## hydroxylated cubic bixbyite In2O3(111) with 3.4 bridging OH groups per nm², reaction OH* + CF3COOH → O2CCF3* + H2O (surface group's replacement), surface supercell of 1.78 nm²
ωB97M-V//r2SCAN+rVV10 results
remark: not checked against measurements
reaction energy (from the separated reactants to the separated products, at the best site found): -1.22 eV

## isolated neutral Cr–Cu atom pair, screened-to-unscreened ratio of the internuclear potential, for the lowest state found
scalar-relativistic r2SCAN results
remark: not checked against measurements
screening function (0.25 Å apart): 0.189
screening function (0.3 Å apart): 0.146
screening function (0.35 Å apart): 0.116
screening function (0.4 Å apart): 0.0944
screening function (0.45 Å apart): 0.0739
screening function (0.5 Å apart): 0.0574

## a-InGaZnO (In:Ga:Zn = 3:2:1), O atom (bonded to 2 In and 1 Zn; 3.33 Å from the defect) at interstitial H (charge +1; as a hydroxyl; nearest metals Ga at 2.4 Å, In at 2.6 Å, Zn at 2.6 Å, Ga at 2.8 Å and In at 3.1 Å)
r2SCAN results
remark: such values missed their lab check; a learned potential made the glass
quadrupole coupling C_Q of ¹⁷O: 5.77 MHz
field-gradient asymmetry η: 0.45

## NbS (#187)
r2SCAN + Boltzmann transport results
remark: this method missed its lab check
electron mean free path at 295 K, as ρλ over the phonon-limited resistivity (along a): 4.18 nm
electron mean free path at 295 K, as ρλ over the phonon-limited resistivity (along c): 4.90 nm
current-weighted electron mean free path at 295 K (along a): 4.45 nm
current-weighted electron mean free path at 295 K (along c): 5.15 nm

## amorphous InGaZnO4, Zn atom (bonded to 5 O; 2.72 Å from the defect) at interstitial H (charge -1; as H on metal; nearest metals Zn at 1.6 Å, Zn at 1.8 Å, Ga at 2.6 Å, Zn at 2.7 Å and In at 3.2 Å)
LAK on r2SCAN geometries results
remark: such values missed their lab check; a learned potential made the glass; usually not the lowest form at this charge; the sign means little, as η is near 1
quadrupole coupling C_Q of ⁶⁷Zn: 18.7 MHz

## gas-phase dissociation SbHMe → SbMe + H
B2GP-PLYP-D3(BJ)//ωB97X-D3(BJ) results
remark: not checked against measurements
bond dissociation energy at 0 K: 2.53 eV

## hydrogenated silicon nitride glass (SiN:H, H atomic fraction 20%) represented by Si44N62H26, one N2 molecule, lowest-energy site in one cell, centered 3.15 Å from the nearest atom of the pristine glass, shortest contact N–H 2.59 Å
r2SCAN+rVV10 results
remark: not checked against measurements; the glass is a bond-switching model; for the intact gas, which may also react with the glass
solution energy (from the free gas, negative if bound): -0.39 eV
zero-point correction to the solution energy: 0.02 eV

## Cl-capped silicon (100)-(2×1) surface, one Cl on each atom of the dimers, reaction GeCl4 → GeCl3* + Cl* (opening one of the surface's Si-Si bonds), 1.18 nm² slab cell, gas phase at 10 Pa
transition-state theory on rev-vdW-DF2//r2SCAN+rVV10 results
remark: this method missed its lab check on sticking probabilities; a higher saddle may lie on the way; its electronic state is in doubt; the saddle covers only part of the step
Arrhenius activation energy of the reaction from the adsorbed state (250 °C): 1.90 eV
log10 of the rate constant of the reaction from the adsorbed state in s⁻¹ (250 °C): -6.1
log10 of the reverse rate constant in s⁻¹ (250 °C): 8.3
log10 of the forward rate per site in s⁻¹, ignoring the reverse reaction (250 °C): -16.2

## the gas-phase dissociation InMeI2⁺ → InMeI + I⁺
ωB97M-V//ωB97X-D3(BJ) results
remark: not checked against measurements
dissociation energy at 0 K: 4.27 eV

## a-InGaZnO (In:Ga:Zn = 2:1:3), Zn atom (bonded to 4 O at 1.96 to 2.05 Å) (the lower in coupling of 2 such), non-defective cell, melt-quench realization 2
r2SCAN results
remark: such values missed their lab check; a learned potential made the glass
quadrupole coupling C_Q of ⁶⁷Zn: -18.7 MHz
field-gradient asymmetry η: 0.26

## reaction Cu(dmap)2* → Cu(CH3N(CH3)CH2CH(CH2)O)(dmap)* + H* on Al-terminated θ-CuAl2(001) precovered with 21.9 Cu per nm², 1.83 nm² cell, dmap: 1-dimethylamino-2-propoxide
harmonic transition-state theory on optB88-vdW//rev-vdW-DF2 results
remark: the same calculation in rev-vdW-DF2 missed its lab check on clean surfaces' barriers; the layer has a lower arrangement that the search missed; the barrier may be far too high, as the path may not begin at the reactant's lowest pose; the surface itself rearranges; the layer rearranges into a lower form than its reference; the layer is metastable; may be too fast, as any rise to the separated fragments isn't counted
log10 of the reaction probability per collision from the gas (300 °C): 0.0

## Ru2Al3 (I4/mmm), randomly placed Al atoms on Ru sites, 12.0 per 100 lattice sites, or 30% of the Ru sites, atoms at rest, averaged over directions
PBEsol + Kubo-Greenwood results
remark: not checked against measurements; the true value may be far higher, owing to localization
residual resistivity: 327 μΩ cm
residual resistivity per defect concentration: 27 μΩ cm per % of sites

## the second transition state in the aqueous cleavage of the Si-Si bond of SiH(OH)-Si on an edge of a ten-atom cage cut from silicon and capped with H, as on a (100) face (a cluster model of silicon) by OH⁻, 3 further explicit waters, etchant at 1 mol/L, associative path; at this point: Si-Si breaks
B3LYP-D4/C-PCM results
Si-Si distance (bond to the leaving group): 2.496 Å
magnitude of the imaginary frequency: 78 cm-1

## bare monoclinic ZrO2(-111), etch step PF3(g) → F (on 1 Zr) + PF2 (on 1 O and 2 Zr) (PF3 breaking its P-F bond), 1.33 nm² cell
RPBE//r2SCAN+rVV10 results
remark: not checked against measurements; the path starts from an adduct
adsorption energy before reaction (negative if bound): -0.10 eV

## the aqueous equilibrium [Ni(H2O)6]²⁺ + C6H4O2²⁻ ⇌ [Ni(C6H4O2)(H2O)4] + 2 H2O, ligand, in any protonation state: catecholate
ωB97M-V/SMD//B3LYP-D4 with 12 explicit outer waters results
remark: this method missed its lab check; the method's mean absolute error on like measurements is 1.8 log units
log10 of the binding constant at 25 °C: 15.8
standard Gibbs energy of reaction at 25 °C: -90.2 kJ/mol

## CCHCH2CCCHCHC(a) → CHCHCCCH2CHC(a) + C(a) on the iridium (111) surface
RPBE//rev-vdW-DF2 results
activation barrier from the adsorbed reactant: 1.80 eV

## reaction HMe-amd* → Me-amd* + H* on Ni-terminated δ-Ni2Si(100) (axes b < a < c), HMe-amd: N,N'-dimethylacetamidine, Me-amd: N,N'-dimethylacetamidinate
harmonic transition-state theory on optB88-vdW//rev-vdW-DF2 results
remark: the same calculation in rev-vdW-DF2 missed its lab check on barriers
log10 of the forward rate constant in s⁻¹ (200 °C): 4.6
log10 of the forward rate constant in s⁻¹ (300 °C): 6.1
log10 of the forward rate constant in s⁻¹ (400 °C): 7.2
log10 of the backward rate constant in s⁻¹ (300 °C, per site at unit coverages): 5.5
log10 of the reaction probability per collision from the gas (300 °C): 0.0

## Si0.5Ge0.5(100)-(2×1), with one Cl on each dimer atom, after replacing 6.5 Cl per nm² by F, removal of one surface atom as SiF4(g), 1.23 nm² cell
rev-vdW-DF2//r2SCAN+rVV10 results
remark: not checked against measurements; a rebuilt layer, which a real surface needn't reach; an upper bound; one random arrangement of the alloy
removal energy (at the easiest site found, with any ligands taken from the surface): 1.84 eV

## gaseous SeEtF⁺, doublet, cation of: ethylfluoroselenium
ωB97X-D3(BJ) results
Hirshfeld charge on the Se atom: 0.74 e
Hirshfeld charge on the ethyl ligand: 0.29 e
Hirshfeld charge on the F atom: -0.03 e
Hirshfeld spin population on the Se atom: 0.81
Hirshfeld spin population on the ethyl ligand: 0.09
Hirshfeld spin population on the F atom: 0.10

## AlRu (#221), (110)[001] shear superimposed on a constant hydrostatic tensile stress of 2 GPa, other stress components relaxed, stress and strain relative to the hydrostatic state
r2SCAN results
remark: run without spin, though a magnetic state lies lower at the highest stress; past the first instability in r2SCAN
stiffness of the softest long-wavelength acoustic wave (at 21% shear strain): 13.7 GPa

## reaction of [Ni(H2O)6]²⁺ with C2H3O2⁻ in water to give [Ni(C2H3O2)(H2O)5]⁺ and H2O, ligand, in any protonation state: acetate
ωB97M-V/SMD//B3LYP-D4 with 12 explicit outer waters results
remark: this method missed its lab check; the method's mean absolute error on like measurements is 1.8 log units
log10 of the binding constant at 25 °C: 4.0
standard Gibbs energy of reaction at 25 °C: -22.6 kJ/mol

## Ge substituting for one Rh atom 4.5 Å beneath the stepped Rh(211) surface
RPBE on rescaled rev-vdW-DF2 geometries results
remark: the same calculation in rev-vdW-DF2 missed its lab check on pure metals
substitution energy (Ge taken from solid Ge, Rh returned to solid Rh): -0.55 eV

## bare Co(0001), Xe atom (no bond to the surface) of reacted XeF2 (split into Xe (with no bond to the surface) and 2 × F (on Co)), coverage 1.19 per nm²
RPBE ΔSCF on r2SCAN+rVV10 geometries results
remark: its lab check passed, but had no case like this; other products may be lower
core-level Xe 3d5/2 binding energy (from the Fermi level, calibrated to one measured line): 670.09 eV

## 4H-SiC, Si interstitial (Si_i), 4H polytype, charge +4, atom: C with 5 Si at 1.83 to 2.02 Å, 1.8 Å from the defect
PBEsol ΔSCF on r2SCAN geometries results
remark: such values missed their lab check
core-level C 1s binding-energy shift (relative to the same site in the perfect crystal): 2.86 eV
core-level C 1s binding-energy shift (relative to the mean over C's sites in the perfect crystal): 2.84 eV